First-principles data

With r²SCAN, we obtain for KBaBiCl₆ (potassium barium bismuth chloride) [P3̄1c, #163] a density ρ of 3.17 g/cc, an energy relative to competing phases of 58 meV atom⁻¹ and an E_coh of 3.42 eV/atom.
Calculations on intermetallic LiNi₂Al₃ [P3̄m1, #164] with r²SCAN yield a density ρ of 4.68 g/cc, an E_coh of 4.15 eV/atom and a density of states at the Fermi level of 0.255 per eV per atom.
Calculations on In₂WO₆ (indium tungsten oxide) [Pbcn, #60] with r²SCAN yield a density ρ of 7.75 g/cc, an energy relative to competing phases of -1 meV atom⁻¹ and an E_coh of 5.37 eV/atom.
Calculations on K₂FeAuCl₆ (potassium iron gold chloride) [P2₁/c, #14] with r2SCAN+rVV10 yield a density ρ of 3.53 g/cc, an energy relative to competing phases of 54 meV atom⁻¹ and an E_coh of 3.29 eV/atom.
Calculations on BBe₂F₂LiO₃ [P321, #150] with r²SCAN yield a density ρ of 2.06 g/cc and an E_coh of 5.72 eV/atom.
Calculations on boron monoarsenide (BAs) [R3m, #160] with r²SCAN yield a density ρ of 5.21 g/cc, an energy relative to competing phases of 27 meV atom⁻¹ and an E_coh of 4.63 eV/atom. Experimentally, BAs (zincblende, F-43m) has a density of 5.22 g/cm³ (300 K).
Calculations on LiY₂CuGe₂ (lithium yttrium copper germanide) [P6̄m2, #187] with r²SCAN yield a density ρ of 5.61 g/cc, an energy relative to competing phases of 22 meV atom⁻¹, an E_coh of 4.35 eV/atom and a density of states at the Fermi level of 0.15 per eV per atom.
Calculations on CsTlSnSe3 [P-1] with r2SCAN+rVV10 yield a density ρ of 5.05 g/cc and an E_coh of 3.20 eV/atom.
Calculations on NaTcO3 [Pnma] with r²SCAN yield a density ρ of 5.12 g/cc, an energy relative to competing phases of -5 meV atom⁻¹, an E_coh of 4.95 eV/atom and a density of states at the Fermi level of 0.31 per eV per atom.
Calculations on HSI [P21] with r2SCAN+rVV10 yield a density ρ of 3.70 g/cc, an energy relative to competing phases of 90 meV atom⁻¹ and an E_coh of 2.29 eV/atom.
Calculations on Co3O2(BO3) [P2/m] with r2SCAN+U yield a density ρ of 5.26 g/cc and an energy relative to competing phases of 44 meV atom⁻¹.
Calculations on Li₂TlS₂ (lithium thallium sulfide) [I4/mmm, #139] with PBE yield a density ρ of 4.73 g/cc, an energy relative to competing phases of 206 meV atom⁻¹, an E_coh of 2.98 eV/atom and a density of states at the Fermi level of 0.68 per eV per atom.
Calculations on TlFe₂S₂ (thallium iron sulfide) [I4/mmm, #139] with r²SCAN yield a density ρ of 6.41 g/cc, an energy relative to competing phases of 60 meV atom⁻¹, an E_coh of 3.89 eV/atom and a density of states at the Fermi level of 0.47 per eV per atom.
With r2SCAN+D4, we obtain for AuBrI₂ [P2₁/c, #14] a density ρ of 6.03 g/cc and an energy relative to competing phases of 6 meV atom⁻¹.
Calculations on Na₃O₃SV [R3c, #161] with r²SCAN yield a density ρ of 2.61 g/cc, an energy relative to competing phases of -7 meV atom⁻¹ and an E_coh of 4.52 eV/atom.
Calculations on MoO3 [P-1] (no spin) with r2SCAN+rVV10 yield a density ρ of 4.44 g/cc and an E_coh of 5.68 eV/atom. In the lab, MoO3 (orthorhombic, Pnma) shows a density of 4.692 g/cm³. In the lab, MoO3 (rhombic, Pnma) shows a cohesive energy of 5.5367 eV per atom (0 K).